DFT results

According to HSE06, the silicon atom jump along Si(0)-Si(II)-O at the interface between Si(110) and SiO2 (model D, entry 25, with Si-Si distance 2.35 Å and Si-O-Si angle 134°) under an applied strain of -0.1% has a formation energy referenced to the atom in crystalline Si of 2.59 eV, an energy after the jump minus energy before of 0.975 eV and a hopping barrier of 1.25 eV.